At the DFT (LDA) level, Ba3CaS4 in P4/mmm shows a theoretical lowest direct band-gap energy E_dir of 1.767 eV.

According to DFT-HSE06, BaW2S6 in C2/m has a mean bond length between the S site and its 2 nearest neighbours of 2.394 angstrom.

At the DFT-r2SCAN level, CaSc3N in Pm-3m shows a formation enthalpy of -0.5 eV/atom.

According to r2SCAN+SOC, Cr2Pt3 in I4/mmm has a theoretical bandgap of 0.0 eV.

At the mBEEF level, AsB2P in P-4m2 shows a mean atomic volume of 13 Å3/atom.

At the PET-OMat-S (machine-learned potential) level, Mg2O3Zn in P4/nmm (uniaxial [100] strain of +3%) shows an E(ε) − E(0) of 6.257 meV per atom and a σ_uniaxial (tensile > 0) of 6.708 GPa.

According to DFT-r2SCAN, Co2IrTi in P4/mmm has a mean atomic volume of 12 Å3/atom.

According to DFT-HSE06, As4BeHgSn2 in I-4 has a theoretical bandgap of 0.5 eV.

According to DFT-HSE06, MgPdRhY in F-43m (lattice fixed to that of MgYPdAg) has a DOS near E_F (about ±0.2 eV) of 0.428 states/eV per atom and an avg. Fermi velocity v_F of 5.452 10⁵ m/s.

At the DFT (LDA) level, B2Ni2Ta in I4/mmm (lattice fixed to that of HfNi2B2) shows a DOS near E_F (about ±0.2 eV) of 0.630 states/eV per atom.

At the DFT (LDA) level, indium(III) antimonide-IV in Cmcm shows a DOS near E_F (about ±0.4 eV) of 0.382 states/eV per atom.

According to vdW-DF2, WAgGa in P4/nmm has a DOS near E_F (about ±0.2 eV) of 0.264 states/eV per atom.

At the N12 level, gallium niobate in F-43m ([110] axis strained by +1.5%, remaining dimensions unchanged) shows a theoretical lowest direct band-gap energy E_dir of 5.367 eV.

At the DFT-HSE06 level, NiTa in P4/nmm shows a C13 of 172.9 GPa, a C33 of 352.1 GPa, a C44 of 114.3 GPa, a Poisson's ratio (Voigt–Reuss–Hill average) of 0.313, a polycrystalline longitudinal sound velocity of 5.072 km s⁻¹ and a S-wave velocity of the polycrystalline material of 2.645 km s⁻¹.

According to BLYP, C2CuSbTi4 in P-6m2 has a DOS near E_F (about ±0.2 eV) of 0.761 states/eV per atom.

At the DFT-HSE06 level, ordered Pb2SnSe0.5S0.5Te2 in C2 shows a mean atomic volume of 32 Å3/atom.